[LDA] Pt2CuZn [I4/mmm, tetragonal]: near-Fermi-level density of states (DOS, window half-width ≈ 0.2 eV) = 0.360 states/eV per atom, mean Fermi velocity ⟨v_F⟩ = 7.815 10⁵ m/s
[PET-OMat-S (machine-learned potential)] La2NiAl4Ge2 [I4/mmm, tetragonal]: formation energy = -0.63 eV atom⁻¹